Calculated properties

SiC [P63mc], Sn on Si's site at the single Shockley stacking fault (3,1) on (0001), 4H polytype, Zhdanov numbers counted towards the Si face, charge 0, relative to its hexagonal site in the bulk; PBEsol on rescaled r2SCAN geometries (VASP) (remark: not checked against measurements); relative energy of the site in a cubic-stacked layer 0.9 Å from the fault centre towards the anion-terminated face: 0.041 eV; E_site at d = 1.6 Å from the fault center (cation-face side, hexagonal layer): -0.001 eV; E_site at d = 4.1 Å from the fault center (cation-face side, hexagonal layer): 0.003 eV